First-principles data

compound, symmetry, theory, result
Eu2SiO4, Pnma, r²SCAN, depth of the other spin channel's band edge below the valence band maximum 4.76 eV; energy of the other spin channel's band edge above the conduction band minimum 0.62 eV
K2NpSnCl8, P2/m, r2SCAN+U, depth of the other spin channel's band edge below the valence band maximum 0.03 eV; energy of the other spin channel's band edge above the conduction band minimum 0.74 eV
MgAl2S4, Pnma, r²SCAN, conduction-band effective mass 0.70 m0
Sr3Al2Sn2, Immm, r²SCAN, imaginary dielectric function ε2 (interband only) at 3 eV 12; imaginary dielectric function ε2 (interband only) at 5 eV 5.0
MgIr3(SO4)6, R3, r²SCAN, Ir 5d partial density of states at the Fermi level per eV per Ir atom 1.83; S 3p partial density of states at the Fermi level per eV per S atom 0.011; O 2p partial density of states at the Fermi level per eV per O atom 0.12
Pd8Al2Ge, Immm, r²SCAN, mean atomic volume 14.9 Å3/atom
LaGaC, C2/m, r²SCAN, Vzz at the La nucleus -9.91 ×10²¹ V/m²; η of the EFG at La 0.74; abs(CQ) for La 49.4 MHz; frequency of the uppermost La NQR line 9.96 MHz; Vzz at the Ga nucleus 2.17 ×10²¹ V/m²; η of the EFG at Ga 0.06
YIn3Br6, P21/c, r2SCAN+rVV10, shortest Y–Br distance 2.79 Å; shortest In–Br distance 3.15 Å